Calculated properties

We ran PET-MAD, harmonic, on a structure that the potential relaxed and DFT didn't on ScC3Bi4 (P3, No. 143) and found that its lowest optical phonon at Γ (negative if imaginary) by a learned potential is 2 cm⁻¹, its highest phonon at Γ without the LO shift by a learned potential is 1527 cm⁻¹, its lowest phonon among the waves that double the cell (negative if imaginary) by a learned potential is 1 cm⁻¹, its most imaginary phonon (negative, or 0 if there is none) by a learned potential is 0 cm⁻¹, its top of the phonon spectrum by a learned potential is 1541 cm⁻¹ and its mean phonon frequency by a learned potential is 389 cm⁻¹.
We ran PET-MAD, harmonic, on a structure that the potential relaxed and DFT didn't on ZrNbMoN5 (Pnma, No. 62) and found that its lowest optical phonon at Γ (negative if imaginary) by a learned potential is -56 cm⁻¹, its highest phonon at Γ without the LO shift by a learned potential is 956 cm⁻¹, its lowest phonon among the waves that double the cell (negative if imaginary) by a learned potential is -53 cm⁻¹, its most imaginary phonon (negative, or 0 if there is none) by a learned potential is -56 cm⁻¹ and its top of the phonon spectrum by a learned potential is 956 cm⁻¹.
When AgCo2O4 (P2/c) is calculated with PET-OMat, harmonic, on a structure that the potential relaxed and DFT didn't, the lowest optical phonon at Γ (negative if imaginary) by a learned potential is 85 cm⁻¹, the highest phonon at Γ without the LO shift by a learned potential is 640 cm⁻¹, the lowest phonon among the waves that double the cell (negative if imaginary) by a learned potential is 31 cm⁻¹, the most imaginary phonon (negative, or 0 if there is none) by a learned potential is 0 cm⁻¹, the top of the phonon spectrum by a learned potential is 640 cm⁻¹ and the mean phonon frequency by a learned potential is 382 cm⁻¹.
We ran PET-OMat, harmonic, on a structure that the potential relaxed and DFT didn't on LaYNiS5 (C2/m, No. 12) and found that its lowest optical phonon at Γ (negative if imaginary) by a learned potential is -29 cm⁻¹, its highest phonon at Γ without the LO shift by a learned potential is 468 cm⁻¹, its lowest phonon among the waves that double the cell (negative if imaginary) by a learned potential is -62 cm⁻¹, its most imaginary phonon (negative, or 0 if there is none) by a learned potential is -62 cm⁻¹ and its top of the phonon spectrum by a learned potential is 470 cm⁻¹.